Calculated properties

formula & case & method & remark & Si 2p3/2 core-level binding energy (CLBE, Fermi-level reference, aligned to one measured peak) [eV] & Si 2p3/2 chemical shift referenced to the substrate's own Si 2p3/2 line [eV] & Si 2p3/2 core-level shift excluding final-state screening, relative to the same line of the substrate [eV] & Si 2p3/2 core-level shift from the substrate line (final-state part only) [eV] \\
\hline
pristine CoSi$_{2}$(111) terminated by a complete Si–Co–Si triple layer & surface Si atom (bonded to 3 Co and 3 Si, and to N of the adsorbate; level with the adsorbate-free surface's top heavy atom) beside intact adsorbed HNEtMe, coverage 0.91 per nm² & r²SCAN ΔSCF on r²SCAN+rVV10 geometries & its lab check passed, but had no case like this & 99.44 & 0.05 & 0.09 & -0.04 \\